Simulation summary

Crystal  Space group  System  Functional  Remark  Result
SrLaAu2Sb2  P-3m1  -  PBEsol  -  lowest optical phonon frequency at Γ (imaginary shown as negative) 46.14 cm-1; phonon-limited basal-plane resistivity at room temperature 72.10 μΩ·cm; 300 K lattice-scattering resistivity along c 344.2 μΩ·cm; λ$_{ep}$ 0.584; electron mean free path at room temperature 3.618 nm
LiTiNO  Pmmn  -  PBEsol  doubtful  static k value 116.7
Cu$_3$Ru  P-6m2  -  LDA  -  DOS near E$_F$ (about ±0.2 eV) 0.748 states/eV per atom
rhombohedral CuScO$_2$  -  +1.5% equibiaxial strain in (11-20)  rigid-ion Morse (force field)  -  lowest optical phonon frequency at Γ (imaginary shown as negative) 37.70 cm-1
Ag$_3$AuY$_2$  P4mm  -  r²SCAN+rVV10  -  volume per atom 20.8 Å3/atom
Hf3S2Se2Te2  C2/m  -  HSE06+D3(BJ)  -  DOS near E$_F$ (about ±0.4 eV) 0.094 states/eV per atom
BeMg$_3$P$_2$O  P4/mmm  -  TASK  -  hole effective mass (harmonic mean over directions) 0.502 m_e
CuAgTi$_2$  P4mm  -  EAM (force field)  doubtful: it relaxed to a cell whose proportions differ from the given one's by over 8%  volume per atom 16.4 Å3/atom